DFT-LDA gives romarchite (stannous oxide) a density of states within about 0.2 eV of the Fermi level of 0.035 states/eV per atom.
vdW-DF-cx predicts that NbTa$_2$Ge$_6$ [C222] has a density of states within about 0.2 eV of the Fermi level of 0.380 states/eV per atom.
revPBE gives the (111) facet of titanium (Ti) [Fm-3m] (9.5 Å film) a density of states within about 0.2 eV of the Fermi level of 2.007 states/eV per atom.
DFT-LDA predicts that the W$_6$C$_5$(110) surface [C2/m] (13.1 Å film) has a density of states within about 0.2 eV of the Fermi level of 0.407 states/eV per atom.
DFT (PBEsol) predicts that the (111) facet of wolfram (W) (16.4 Å film) has a density of states within about 0.2 eV of the Fermi level of 0.488 states/eV per atom.
DFT (PBEsol) predicts that the GaNi$_2$Sb(100) surface [Pmn2$_1$] (7.3 Å film) has a density of states within about 0.2 eV of the Fermi level of 0.752 states/eV per atom.
PBE+D3(BJ) predicts that InSbTe$_3$ [R3m] (remark: doubtful) has a density of states within about 0.2 eV of the Fermi level of 0.156 states/eV per atom.
DFT (PBEsol) gives the NiCoB(110) surface [Fmmm] (3.6 Å film) a density of states within about 0.2 eV of the Fermi level of 1.092 states/eV per atom, a spin polarisation near the Fermi level of -56.05 % and a largest spin moment on one atom of 1.199 μB.
r2SCAN+rVV10 gives the MoTiN$_2$(11-20) surface [P-6m2] (4.3 Å film) a density of states within about 0.2 eV of the Fermi level of 0.652 states/eV per atom.
r2SCAN+rVV10+SOC gives SnZrS$_2$Se$_2$ [P2/m] (remark: doubtful) a density of states within about 0.2 eV of the Fermi level of 0.101 states/eV per atom.
MS2 gives a free-standing 2D crystal of TiSSe [P3m1] (3 layers) a density of states within about 0.2 eV of the Fermi level of 0.181 states/eV per atom.
DFT (PBE) gives the NiRe$_3$(0001) surface [P6$_3$/mmc] (6.6 Å film) a density of states within about 0.2 eV of the Fermi level of 0.984 states/eV per atom.
DFT (PBEsol) predicts that the CoIr$_2$(100) surface [Immm] (6.7 Å film) has a density of states within about 0.2 eV of the Fermi level of 1.361 states/eV per atom, a spin polarisation near the Fermi level of -19.31 % and a largest spin moment on one atom of 1.643 μB.
DFT (PBE) gives the TiHf$_5$C$_6$(100) surface [C2/m] (14.5 Å film) a density of states within about 0.2 eV of the Fermi level of 0.249 states/eV per atom.
DFT (PBEsol) predicts that the SnSb$_2$S$_2$Te$_2$(10-11) surface [R-3m] (10.6 Å film) has a density of states within about 0.2 eV of the Fermi level of 0.152 states/eV per atom.
DFT-LDA predicts that the MoWN$_2$(10-10) surface [P-3m1] (7.3 Å film) has a density of states within about 0.2 eV of the Fermi level of 0.400 states/eV per atom.
DFT (PBE) gives the (010) surface of GeSiC [C2/m] (3.4 Å film) (remark: doubtful) a density of states within about 0.2 eV of the Fermi level of 0.178 states/eV per atom.
DFT (PBEsol) predicts that the (10-10) surface of MoCrC2 [P-3m1] (7.3 Å film) (remark: doubtful) has a density of states within about 0.2 eV of the Fermi level of 0.523 states/eV per atom.
SCC-DFTB (tight binding) gives the 2H-elemental silver(0001) surface (7.3 Å film) a density of states within about 0.2 eV of the Fermi level of 0.380 states/eV per atom.
DFT (PBE) gives the VHfSi$_4$(010) surface [Amm2] (7.1 Å film) a density of states within about 0.2 eV of the Fermi level of 0.418 states/eV per atom.
DFT (PBEsol) predicts that a (110) film of BeFeNiSi (about 8 Å thick, with Mg for the outermost Be) has a density of states within about 0.2 eV of the Fermi level of 0.609 states/eV per atom and a spin polarisation near the Fermi level of -35.88 %.
DFT (PBEsol) gives the LaSr(11-20) surface [P-6m2] (11.6 Å film) a density of states within about 0.2 eV of the Fermi level of 1.905 states/eV per atom.
PBE+rVV10L gives the FeCo(100) surface [Cmmm] (8.4 Å film) a density of states within about 0.2 eV of the Fermi level of 1.014 states/eV per atom and a largest spin moment on one atom of 2.876 μB.
DFT (PBEsol) predicts that the Ge$_2$SiC(100) surface [Pmn2$_1$] (4.6 Å film) has a density of states within about 0.2 eV of the Fermi level of 0.436 states/eV per atom.